crystal	system	method	energy per atom referenced to the R3m structure [meV per atom]
2H-SiC	input structure: wurtzite (B4)	r²SCAN+D4	3.43